Computed values

With r²SCAN+rVV10, we obtain for a vacancy of B beside a vacancy of N in free-standing monolayer h-BN (remark: the conduction band edge is a weakly bound state; an unsure charge correction; such values missed their lab check) a (-/2-) CTL below the CBM of -0.65 eV.
With DLPNO-CCSD(T)/CBS//B3LYP-D4 plus ωB97M-V/SMD solvation, we obtain for the aqueous reaction HF + H16OSi10 (SMILES O[SiH]1[SiH]2[SiH2][SiH]3[SiH2][SiH]([SiH2]2)[SiH2][SiH]1[SiH2]3) → H15FOSi10 (SMILES O[Si]1(F)[SiH]2[SiH2][SiH]3[SiH2][SiH]([SiH2]2)[SiH2][SiH]1[SiH2]3) + H2 (undissociated molecules at 1 mol/L in pure water, no explicit solvent) (remark: checked against only a few measurements; the continuum hydrates HF too weakly) a ΔG at 25 °C of -103.1 kJ/mol.
With PBE0-D3(BJ), we obtain for the gas-phase reaction InH2(OiPr) → InH2(OH) + propene (remark: not checked against measurements) a ΔH_rxn at 298 K of 65.4 kJ/mol and a reaction entropy at a temperature of 298 K and a pressure of 1 bar of 167 J/(mol K).
With scalar-relativistic LDA, we obtain for the isolated neutral Li–Te diatomic system (lowest electronic state found, head-on collision, by centre-of-mass energy) (remark: not checked against measurements) a closest-approach distance at 1 eV of 1.654 Å, a closest-approach distance at 3 eV of 1.536 Å, a closest-approach distance at 10 eV of 1.306 Å, a closest-approach distance at 30 eV of 1.033 Å, a closest-approach distance at 100 eV of 0.761 Å and a closest-approach distance at 300 eV of 0.539 Å.
Calculations on the gas-phase dissociation ReO3H → ReO3 + H with PBE0-D3(BJ)//ωB97X-D3(BJ) (remark: not checked against measurements) yield a D_0 of 3.38 eV.
With HSE06-D3(BJ)//r²SCAN+rVV10, we obtain for the reaction O-[C5H13O2Si]* + Hf(NMe2)4 → O-Hf(NMe2)3* + [C5H13O2Si]NMe2 (Hf(NMe2)4 = tetrakis(dimethylamido)hafnium) at a full inhibitor layer of trimethoxy(propyl)silane (bound by Si(nPr)(OMe)3 + H* → SiC5H13O2* + CH4O; 1.6 per nm²) on amorphous Ta2O5 with 4.7 OH/nm² (1.27 nm² cell) (remark: not checked against measurements; one patch of a glass that a learned potential made; other bonds change too; the slab has a lower form) an energy of the adsorbed products relative to the separated reactants of -0.51 eV.
Calculations on Zr on Hf's site next to a vacancy of O in monoclinic HfO2 (space group P21/c) (on the O site with 3 Hf neighbours at a mean 2.08 Å, net spin 1 μB at charge +1 and 0 μB at charge 0, in a metastable form at charge 0) with DD-r²SCAN yield a (+/0) CTL above the VBM of 4.61 eV and a (+/0) CTL below the CBM of 1.97 eV.
With TASK, we obtain for Ni2In3 (space group P-3m1) (remark: not checked against measurements) a specific Sharvin conductance, (0001) plane of 0.422 ×10¹⁵ S/m², a specific Sharvin conductance, (10-10) plane of 0.544 ×10¹⁵ S/m², a specific Sharvin conductance, (11-20) plane of 0.532 ×10¹⁵ S/m², a specific Sharvin conductance, (10-11) plane of 0.517 ×10¹⁵ S/m² and an average Sharvin conductance per unit area over all plane orientations of 0.507 ×10¹⁵ S/m².
With rev-vdW-DF2 on r²SCAN+rVV10 geometries, we obtain for one Ti atom on defect-free freestanding single-layer GaSe (remark: the same calculation in r2SCAN+rVV10 missed its lab check; the highest hop lies on one face, not in the crossing) a relative energy of the permeation transition state (reference: isolated atom) of -1.52 eV.
Calculations on the reaction cyclo[CH(SiI)CHCHCHCH]* → (Cp)* + SiI* on Si-terminated TiSi(210) (axes b < c < a) with optB88-vdW//rev-vdW-DF2 (remark: the same calculation in rev-vdW-DF2 missed its lab check; the saddle has no imaginary mode on a rigid slab; the saddle is mainly another motion than the bond's breaking) yield a barrier height from the adsorbed reactant to the transition state of 0.43 eV.
Calculations on the reaction Al(CH3)I* → AlI* + CH3* on Al-terminated Al3Ta(110) with RPBE//rev-vdW-DF2 (remark: this method puts whole depositions too far uphill; the surface itself rearranges) yield a reaction energy with each species adsorbed separately of 0.58 eV.
With RPBE on r²SCAN geometries, we obtain for Al at an Cu site in a-Cu50Ta50 (mean over sites) (remark: the same calculation in r2SCAN missed its lab check; a learned potential made the glass; only 2 sites gave a value; sites were chosen for an easy hop of the host's atom) a ΔEa vs Cu self-diffusion, vacancy hop (barrier difference − binding) of -0.17 eV.
With RPBE//rev-vdW-DF2, we obtain for NiCp adsorbed on Si-terminated NiSi2(111) (remark: the same calculation in rev-vdW-DF2 missed its lab check) an E_f [reference phases: Ni(s), CH4(g), H2(g)] of 5.94 eV.
With rev-vdW-DF2, we obtain for the band of the bend of OH bonded to Si (mixed with the motion of the slab's own bonds; Si-O stretch of OH bonded to Si; 2 modes per cell) at the reacting site before the step O-H* + GaMe3 → O-GaMe2* + CH4 on α-cristobalite SiO2(101) with 4.9 single silanols per nm² (1.6 nm² cell) (remark: not checked against measurements) an out-of-plane IR intensity per cell of 11 km/mol.
Calculations on gaseous FeCl2⁻ (quartet, anion of: iron dichloride) with ωB97X-D3(BJ) yield a Fe–Cl distance (center to ligand) of 2.200 Å and a Cl–Fe–Cl angle of 180 degrees.
With LAK on r²SCAN geometries, we obtain for an In atom (neighbours O at 2.07, 2.13, 2.17, 2.26, 2.34 and 2.35 Å; nearest metal Ga at 2.96 Å; 4.66 Å from the defect) at an O vacancy (charge +1; the missing O was bonded to 4 Zn; nearest metals Zn at 1.8 Å, Zn at 1.9 Å, Zn at 2.0 Å, Zn at 3.0 Å and Zn at 3.3 Å) in amorphous In-Ga-Zn oxide (In:Ga:Zn = 1:1:4) (remark: a learned potential made the glass; it may ionize in a larger cell; this form is never the stable one in HSE06) a local s spin magnetization inside the PAW sphere of 0.004 electrons, a p-orbital spin population in the atom's PAW sphere of 0.001 electrons and a net spin of d character in the atom's projector augmented-wave sphere of 0.000 electrons.